Calculated properties

| Compound | Space group | System | Functional | Remark | Result |
|---|---|---|---|---|---|
| Si | - | substitutional iron impurity, q = -1, spin S = 1/2 | r²SCAN | rough, as its electronic state depends on the k-points | Fe–Si distance to the 3 nearest Si neighbors 2.25 angstrom; Fe–Si stretching force constant for the 3 nearest Si neighbors 8.1 eV/Å²; separation between iron and its 4th closest neighboring silicon atom 2.28 angstrom; Fe–Si stretching force constant for the 4th nearest Si atom 8.2 eV/Å² |
| 4H-SiC | - | iron at an interstitial site, 4H phase, charge q = 0, 2 unpaired spins | r²SCAN | - | d(Fe–Si) for the 5th–6th nearest Si atoms 2.29 angstrom |
| zinc-blende GeSi | F-43m | interstitial Fe, ordered model, neutral, 2 unpaired electrons | HSE | from a small supercell, whose images affect the defect strongly | Fe–Si distance to the 4 nearest Si neighbors 2.42 angstrom; Fe–Si stretching force constant for the 4 nearest Si neighbors 2.4 eV/Å²; Fe–Ge distance to the 6 nearest Ge neighbors 2.80 angstrom; Fe–Ge stretching force constant for the 6 nearest Ge neighbors 1.3 eV/Å² |